Computed values

1. amorphous In2O3, reaction In-O + NH3 → In-NH2 + H-O of one molecule with one In-O bond, lowest found in a search over such bonds: PBE0-D3(BJ) on r2SCAN+rVV10 geometries (remark: barely checked against measurements; a learned potential made the glass; probably about 0.2 eV too low, to judge by coupled cluster on molecules; the search is unsure in glasses with a metal) ETS (vs. free gas + empty glass) 0.47 eV
2. La2O3 in the amorphous state, reaction La-O + H2 → La-H + H-O of one molecule with one La-O bond, at one 2.44 Å bond picked for a low transition state, with the attacked La bonded to 6 O, and the leaving O to 4 La at angles of 90°, 119° and 137° to the bond: PBE0-D3(BJ) on r2SCAN+rVV10 geometries (remark: barely checked against measurements; a learned potential made the glass; probably about 0.2 eV too low, to judge by coupled cluster on molecules; the search is unsure in glasses with a metal; the attacked bond doesn't fully break) ETS (vs. free gas + empty glass) 0.05 eV, ΔE‡ relative to the molecule's lowest minimum beside the bond 0.11 eV
3. a-SiBCN containing 8 at.% H (Si28B24N54C8H10 cell), reaction B-N + CH3OH → B-OCH3 + H-N of one molecule with one B-N bond, at one 1.44 Å bond picked as typical, with the attacked B bonded to 2 N and 1 C, and the leaving N to 2 B and 1 Si at angles of 117° and 121° to the bond: r2SCAN+rVV10 (remark: barely checked against measurements; the glass is a bond-switching model; this glass's gap and easiest reactions may be those of defects; probably about 0.2 eV too low, to judge by coupled cluster on molecules; the attacked bond doesn't fully break; counted from a lower form of the glass) ETS (vs. free gas + empty glass) 1.16 eV
4. β-phase Si3N4 (0001) surface functionalized with OH at 6.0 groups/nm² and NH at 6.0 groups/nm², etch step (*N)2(*NH)Si(OH) + HF(g) + NH3(g) → (*N)(*NH)SiF(OH) + *NH + NH3(g) (HF breaking the Si-N back bond (to *N), with NH3 as the proton's relay), 1.50 nm² cell: rev-vdW-DF2//r2SCAN+rVV10 (remark: r2SCAN+rVV10 missed its lab check on barriers; a higher saddle may lie on the way; the saddle covers only a later part of the step; the surface is metastable, as it has a lower form) ETS (relative to separated reactants) -0.07 eV
5. amorphous SiOₓ with x = 1.5 (modelled as Si44O66), reaction Si-O + H2 → Si-H + H-O of one molecule with one Si-O bond, at one 1.62 Å bond picked as typical, with the attacked Si bonded to 3 O and 1 Si, and the leaving O to 2 Si at an angle of 148° to the bond: r2SCAN+rVV10 (remark: barely checked against measurements; the glass is a bond-switching model; probably about 0.2 eV too low, to judge by coupled cluster on molecules) ETS (vs. free gas + empty glass) 2.65 eV, ΔE‡ relative to the molecule's lowest minimum beside the bond 2.70 eV
6. Zn2SiO4 in the amorphous state, reaction Zn-O + H2 → Zn-H + H-O of one molecule with one Zn-O bond, at one 1.87 Å bond picked as typical, with the attacked Zn bonded to 4 O, and the leaving O to 1 Si and 2 Zn at angles of 111° and 127° to the bond: r2SCAN on r2SCAN+rVV10 geometries (remark: barely checked against measurements; a learned potential made the glass; probably about 0.2 eV too low, to judge by coupled cluster on molecules; the search is unsure in glasses with a metal; reducing the cations instead may be far more favourable) ETS (vs. free gas + empty glass) 1.68 eV, ΔE‡ relative to the molecule's lowest minimum beside the bond 1.67 eV
7. Y2Si2O7 in the amorphous state, reaction Y-O + NH3 → Y-NH2 + H-O of one molecule with one Y-O bond, at one 2.3 Å bond picked as typical, with the attacked Y bonded to 7 O, and the leaving O to 1 Si and 3 Y at angles of 98°, 105° and 129° to the bond: r2SCAN on r2SCAN+rVV10 geometries (remark: barely checked against measurements; a learned potential made the glass; other bonds change too; probably about 0.2 eV too low, to judge by coupled cluster on molecules; the search is unsure in glasses with a metal; the attacked bond doesn't fully break) ETS (vs. free gas + empty glass) 2.67 eV, ΔE‡ relative to the molecule's lowest minimum beside the bond 2.49 eV
8. WO3 in the amorphous state, reaction W-O + HBr → W-Br + H-O of one molecule with one W-O bond, at one 1.69 Å bond picked as typical, with the attacked W bonded to 5 O, and the leaving O to 1 W: r2SCAN on r2SCAN+rVV10 geometries (remark: barely checked against measurements; a learned potential made the glass; its cells are open ones, with large voids; probably about 0.2 eV too low, to judge by coupled cluster on molecules; the search is unsure in glasses with a metal; the attacked bond doesn't fully break) ETS (vs. free gas + empty glass) 0.88 eV, ΔE‡ relative to the molecule's lowest minimum beside the bond 1.09 eV
9. α-cristobalite SiO2(101) with 4.9 single Si-OH groups per nm², reaction O-Ni(iPr-amd)* + H2 → O-NiH* + HiPr-amd (co-reactant's ligand exchange; following O-H* + Ni(iPr-amd)2 → O-Ni(iPr-amd)* + HiPr-amd; the grafted Ni is bonded to one O and one OH of the surface; iPr-amd = N,N'-diisopropylacetamidinato), 1.63 nm² cell: ωB97M-V//r2SCAN+rVV10 (remark: r2SCAN+rVV10 missed its lab check on barriers; a spin crossing wasn't calculated; the reference surface isn't in its lowest form; the reference surface relaxed to a lower form; the saddle may be that of another motion) TS energy vs. separated reactants 0.71 eV, reverse barrier height with respect to the products in their adsorbed state 1.13 eV, overall energy barrier including desorption (largest rise from any state to a later one) 1.65 eV
10. BPSG with an atomic ratio B:P:Si = 3:2:14 (modeled as Si28B6P4O75), reaction B-O + HBr → B-Br + H-O of one molecule with one B-O bond, at one 1.38 Å bond picked as typical, with the attacked B bonded to 3 O, and the leaving O to 1 B and 1 P at an angle of 142° to the bond: r2SCAN+rVV10 (remark: barely checked against measurements; the glass is a bond-switching model; probably about 0.2 eV too low, to judge by coupled cluster on molecules; a higher saddle may lie on the way) ETS (vs. free gas + empty glass) 1.51 eV, ΔE‡ relative to the molecule's lowest minimum beside the bond 1.55 eV
11. amorphous silicon oxycarbide with 9% C and no H (modelled as Si42C10O64), reaction Si-O + H2S → Si-SH + H-O of one molecule with one Si-O bond, at one 1.67 Å bond picked for a low transition state and for a low product, with the attacked Si bonded to 4 O, and the leaving O to 2 Si at an angle of 133° to the bond: r2SCAN+rVV10 (remark: barely checked against measurements; the glass is a bond-switching model; probably about 0.2 eV too low, to judge by coupled cluster on molecules) ETS (vs. free gas + empty glass) 0.54 eV, ΔE‡ relative to the molecule's lowest minimum beside the bond 1.01 eV
12. bridged organosilica glass (SiCOH) with 25% CH2 and 75% O bridges (simulated as Si32C16O48H32), reaction Si-C + HBr → Si-Br + H-C of one molecule with one Si-C bond, at one 1.87 Å bond picked for a low transition state, with the attacked Si bonded to 2 O and 2 C, and the leaving C to 2 H and 2 Si at angles of 109°, 110° and 111° to the bond: rev-vdW-DF2 on r2SCAN+rVV10 geometries (remark: barely checked against measurements; the glass is a bond-switching model; probably about 0.2 eV too low, to judge by coupled cluster on molecules; the highest of 2 saddles) ETS (vs. free gas + empty glass) 0.90 eV, ΔE‡ relative to the molecule's lowest minimum beside the bond 1.39 eV
13. a-SiOCN containing 11 at.% H (Si40O40N18C10H14 cell), reaction Si-O + H2S → Si-SH + H-O of one molecule with one Si-O bond, at one 1.63 Å bond picked for a low transition state, with the attacked Si bonded to 4 O, and the leaving O to 2 Si at an angle of 144° to the bond: r2SCAN on r2SCAN+rVV10 geometries (remark: barely checked against measurements; the glass is a bond-switching model; probably about 0.2 eV too low, to judge by coupled cluster on molecules) ETS (vs. free gas + empty glass) 1.25 eV, ΔE‡ relative to the molecule's lowest minimum beside the bond 1.56 eV
14. TiO2 in the amorphous state, reaction Ti-O + H2S → Ti-SH + H-O of one molecule with one Ti-O bond, lowest found in a search over such bonds: r2SCAN+rVV10 (remark: barely checked against measurements; a learned potential made the glass; probably about 0.2 eV too low, to judge by coupled cluster on molecules; the search is unsure in glasses with a metal; the molecule may have easier ways to react; the attacked bond doesn't fully break; includes a lasting rearrangement of the glass) ETS (vs. free gas + empty glass) 0.73 eV
15. glassy SiO_x at x = 1.75 (Si40O70 structural model), reaction Si-Si + NH3 → Si-NH2 + H-Si of one molecule with one Si-Si bond, at one 2.37 Å bond picked for a low transition state, with the attacked Si bonded to 3 O and 1 Si, and the leaving Si to 3 O and 1 Si at angles of 107°, 110° and 112° to the bond: r2SCAN on r2SCAN+rVV10 geometries (remark: barely checked against measurements; the glass is a bond-switching model; probably about 0.2 eV too low, to judge by coupled cluster on molecules) ETS (vs. free gas + empty glass) 1.58 eV, ΔE‡ relative to the molecule's lowest minimum beside the bond 2.02 eV
16. Si52N56H16 model of Si-rich a-SiN:H with 13% hydrogen content, reaction Si-N + HCl → Si-Cl + H-N of one molecule with one Si-N bond, at one 1.75 Å bond picked as typical, with the attacked Si bonded to 1 H and 3 N, and the leaving N to 3 Si at angles of 108° and 133° to the bond: r2SCAN+rVV10 (remark: barely checked against measurements; the glass is a bond-switching model; probably about 0.2 eV too low, to judge by coupled cluster on molecules; the highest of 2 saddles) ETS (vs. free gas + empty glass) 1.83 eV, ΔE‡ relative to the molecule's lowest minimum beside the bond 0.67 eV